Computed values

H-saturated Si(100)-2×1 (two H per dimer, one on each Si), reaction Si-H* + AlMe2(OiPr) → Si-Me* + AlHMe(OiPr) (ligand's swap with surface hydrogen), slab area 1.18 nm² per cell by HSE06-D3(BJ)//r2SCAN+rVV10 with a CCSD(T) cluster correction (remark: not checked against measurements) → ΔE_ads of the pre-reaction complex (negative when bound) -0.61 eV, energy of reaction ΔE_r (reactants and products both separated) -0.02 eV, net energy change for adsorption plus surface reaction, starting from separated reactants and excluding product desorption -0.42 eV, energy required to desorb the gaseous product 0.39 eV